scandium vanadium gallium carbide (Sc₂VGaC) (#123); DFT (r2SCAN); per-atom electron population of the occupied Sc(3d) states: 1.8; DOS-weighted average of E − EF over occupied Sc 3d states: -2.27 eV; per-atom electron population of the occupied V(3d) states: 3.7; DOS-weighted average of E − EF over occupied V 3d states: -1.89 eV; per-atom electron population of the occupied Ga(4s) states: 1.3; DOS-weighted average of E − EF over occupied Ga 4s states: -6.47 eV
sodium protactinium uranium oxide (NaPa₂UO₈) (#22); DFT (r2SCAN); shortest U–O distance: 2.16 Å; shortest Pa–O distance: 2.22 Å; shortest Na–O distance: 2.41 Å